a free-standing HfO2 slab (parent phase: tetragonal P42/nmc, orientation: (110), cation layers: 6) (1 adsorbed H2O per face per 26 Å² surface unit cell, indices based on a 3.6 × 3.6 × 5.2 Å unit cell) was studied in HSE06 on r2SCAN+rVV10 geometries (remark: not checked against measurements), where its bulk energy of the parent phase with respect to monoclinic P21/c bulk equals 154.7 meV per cation.

Within r²SCAN, W at the (11-22)[1-100] symmetric tilt grain boundary of hcp Ru (A = 0.95 nm² per solute) (remark: not checked against measurements; the host has moments that may be an artifact) is found to have a free surface segregation energy E_seg (bulk Ru substitutional reference, most stable site on either fracture surface, exothermic negative) of -0.30 eV.